Calculated properties

Calculations on the chromium nickel antimonide CrNi5Sb (P4/mmm, #123) with DFT (r2SCAN) yield a N(E_F) including spin-orbit coupling of 0.54 per eV per atom.